Calculated properties

| crystal | case | method | remark | log₁₀ of the net reaction rate per surface site (s⁻¹) at 150 °C, side reactions ignored | log₁₀ of the net reaction rate per surface site (s⁻¹) at 250 °C, side reactions ignored | log₁₀ of the net reaction rate per surface site (s⁻¹) at 350 °C, side reactions ignored |
|---|---|---|---|---|---|---|
| a-HfO2 (6.7 OH/nm²) | reaction O-[C3H9Si]* + Hf(NO3)4 → O-Hf(NO3)3* + [C3H9Si]NO3 at a full inhibitor layer of (dimethylamino)trimethylsilane (bound by SiMe3(NMe2) + H* → SiC3H9* + C2H7N; 2.5 per nm²), 1.19 nm² supercell, gas pressure 10 Pa | transition-state theory on rev-vdW-DF2//r2SCAN+rVV10 | not checked against measurements; one patch of a glass that a learned potential made; with estimated vibrations | -21.9 | -18.4 | -16.1 |